formula	space group	case	theory	remark	log₁₀ solubility of Ar (Ar/host atomic ratio) at 100 °C	log₁₀ solubility of Ar (Ar/host atomic ratio) at 400 °C	log₁₀ solubility of Ar (Ar/host atomic ratio) at 800 °C
ruthenium aluminide (RuAl)	Pm-3m	Ar_i center, p(Ar) = 1 bar, compound formation neglected	r²SCAN+rVV10 on rescaled r²SCAN geometries	not checked against measurements; the small cell strains the interstitial, raising its energy	-162.8	-93.0	-60.7
rhodium (Rh)	Fm-3m	one argon atom captured by a single vacancy, Ar atmosphere, P = 1 bar, vacancy fraction at its equilibrium value, no compounds assumed to form	r²SCAN+rVV10 on rescaled r²SCAN geometries	not checked against measurements	-102.0	-59.4	-39.6